DFT-HSE06 predicts that an O atom (bonded to 2 Si at 1.67 to 1.73 Å and 1 In at 2.26 Å; 5.1 Å from the defect's centre; 1.8 Å into the amorphous SiO2 from the interface) at an O vacancy (charge 0; 0.4 Å into the amorphous SiO2 from the interface) in a stack of amorphous SiO2 on amorphous InGaZnO4 (model 2) (remark: one small model of the interface; includes a wider rearrangement of the stack) has a ground-state O partial charge from intrinsic atomic orbitals of -0.88 e.
DFT-HSE06 predicts that an O atom (bonded to 2 Si at 1.60 to 1.68 Å with an angle of 146°; 3.0 Å from the defect's centre; 1.0 Å into the amorphous SiO2 from the Si/SiO2 interface at the channel's upper face) at a Si dangling bond (backed by three Si) (charge -1; 0.4 Å into the Si from the Si/SiO2 interface at the channel's upper face) in a stack of HfO2/SiO2 on Si(001) (model 2) (remark: one small model of the interface) has a ground-state O partial charge from intrinsic atomic orbitals of -0.90 e.
DFT-HSE06 predicts that an O atom (bonded to 2 Al at 1.74 to 1.75 Å with an angle of 107°; 3.7 Å from the defect's centre; 5.4 Å into the amorphous Al2O3 from the interface) at interstitial H (charge -1; 5.4 Å into the amorphous Al2O3 from the interface) in a stack of amorphous SiO2 capped with amorphous Al2O3 (remark: one small model of the interface; includes a wider rearrangement of the stack; atoms move off their sites) has a ground-state O partial charge from intrinsic atomic orbitals of -0.92 e.
DFT-HSE06 predicts that an O atom (bonded to 2 Al at 1.79 to 1.80 Å, 1 Zn at 2.02 Å and 1 In at 2.41 Å; 3.2 Å from the defect's centre; 0.7 Å into the amorphous In3GaZn2O8 from the interface) at an O vacancy with added NH (charge +3; spin moment 1 μB; 1.0 Å into the amorphous In3GaZn2O8 from the interface) in a stack of amorphous In3GaZn2O8 capped with amorphous Al2O3 (remark: one small model of the interface; includes a wider rearrangement of the stack; atoms move off their sites) has a ground-state O partial charge from intrinsic atomic orbitals of -0.96 e.